- Pb2In2O5 (P4/mmm): HSE06 (remark: without LO-TO splitting) top optical phonon 712 cm⁻¹